PBEsol predicts that ordered W0.5Mo0.5Si2 (space group P2) ((001) plane strained biaxially by -1%) has an average volume per atom of 13 Å^3/atom.
HSE06 predicts that ordered Sn0.25Si0.75 (space group P3m1) ((0001) plane strained biaxially by +1.6%) has a theoretical smallest direct gap of 0.365 eV.